formula; space group; case; method; remark; result; experiment
tetragonal Tl2CrMnCl6; P4/mmm, No. 123; -2% uniaxial strain along [100]; PBE; -; "density of states within about 0.2 eV of the Fermi level 0.096 states/eV per atom; spin polarisation near the Fermi level 93.92 %; largest spin moment on one atom 4.336 μB; energy relative to the unstrained cell 2.013 meV/atom; uniaxial stress, positive in tension -1.141 GPa"; -
Ni3GeSi2; Pm; -; SevenNet-0 (machine-learned potential); -; formation energy -0.37 eV per atom; -
MoWS2Se2; P-6m2; -; r2SCAN; -; hole mass (harmonic mean over directions) 0.714 m_e; -
trigonal MgCu5O6; P3m1, No. 156; -; r2SCAN; -; "density of states within about 0.4 eV of the Fermi level 0.668 states/eV per atom; spin polarisation near the Fermi level -72.81 %; largest spin moment on one atom 0.630 μB"; -
monoclinic Na3LiNb4O12; C2, No. 5; +1.5% biaxial strain in the (001) plane; r2SCAN; -; calculated smallest direct gap 4.203 eV; -
tetragonal In2NAs; P-4m2, No. 115; -; r2SCAN; -; "shear modulus (Hill average) 33.53 GPa; Young's modulus (Hill average) 89.14 GPa; elastic constant C11 143.3 GPa; elastic constant C12 59.25 GPa; elastic constant C13 72.05 GPa; elastic constant C33 98.43 GPa"; -
fcc Pb; -; -; optB86b-vdW; doubtful; density of states within about 0.2 eV of the Fermi level 0.506 states/eV per atom; -
Pd; -; -; MACE-MPA-0 (machine-learned potential); -; "shear modulus (Hill average) 46.28 GPa; Young's modulus (Hill average) 125.1 GPa; elastic constant C11 170.7 GPa; elastic constant C12 125.5 GPa; elastic constant C44 74.48 GPa"; shear modulus = 46.1 GPa (fcc), Young's modulus = 115 GPa (fcc, 293 K, static), C11 = 227 GPa (single crystal), C12 = 177.1 GPa (single crystal, 293 K, ultrasonic), C44 = 71.7 GPa (fcc, 298 K)
tetragonal LiTaO3; P4/mbm, No. 127; -; GW (G0W0 from PBEsol); -; calculated smallest direct gap 4.057 eV; LiTaO3 (R3c): smallest direct gap = 4.9 eV (298 K)
rhombohedral Hf4WC5; R-3m, No. 166; +1% biaxial strain in the (0001) plane; PBEsol; -; strain normal to the (0001) plane -0.616 %; -
trigonal Mo2SSe2Te; P3m1, No. 156; at 8 GPa; rSCAN; -; calculated band gap 0.17 eV; -
trigonal TiNbS3Se; P3m1, No. 156; -; optB88-vdW; -; volume 20.5 Å³ per atom; -
orthorhombic Nb2RuIrO8; Cmmm, No. 65; -; SevenNet-0 (machine-learned potential); -; bulk modulus 210 GPa; -
orthorhombic HfZrTi2Si4; Pmmm, No. 47; -; PBEsol; -; volume 15.7 Å³ per atom; -
trigonal ordered Ge0.25Si0.75; P3m1, No. 156; +3% biaxial strain in the (0001) plane; HSE06@PBE; -; calculated band gap 0.64 eV; -
ε-FeSi; -; -; r2SCAN; -; "lattice constant a 4.405 Å; density 6.524 g/cm³; mean distance to the nearest neighbour 2.257 Å"; a = 4.483 Å, density = 6.1 g/cm³ (300 K)